Computed values

According to PBE+rVV10L, the (100) surface plane of hafnia (HfO2) [P42/nmc] (7.1-Å-thick slab) has an ionization potential of 5.70 eV.